Calculated properties

compound; method; E − E_start [eV]
Si: the Si(001) surface with 1 C, 3 O and 2 H added, structure 69b792; PBEsol; -4.91